Simulation summary

Within r²SCAN+rVV10, the reaction AlMe2(OiPr) → AlC4H10O* + CH3* (AlMe2(OiPr) = isopropoxodimethylaluminium) at a full inhibitor layer of butanethiol (bound by BuSH → C4H9* + S* + ½ H2; 2.7 per nm²), less one molecule per cell, on clean (110) surface of tungsten (1.48 nm² cell) is found to have a reacting Al-C distance at the transition state of 2.39 Å, a reacting Al-W distance at the transition state of 2.71 Å and a reacting C-W distance at the transition state of 3.79 Å.